Calculated properties

Cu (111), bare, RuO4 adsorbed on a full inhibitor layer of 3-hexyne (bound by hexyne → C6H9* + ½ H2; 2.7 per nm²), 1.48 nm² surface unit cell, gas-phase pressure of 10 Pa
functional: transition-state theory on r²SCAN+rVV10
remark: not checked against measurements; the inhibitors move aside, over an unknown barrier; with estimated vibrations
log10 of the equilibrium fractional coverage by the intact molecule, ignoring reactions (250 °C): 0.0

ceria (CeO2) (Fm-3m), Zn on Ce's site
functional: r²SCAN with HSE06 band edges
remark: such peaks were too low in GaN
emission peak if radiative (electron capture at charge +1): 1.58 eV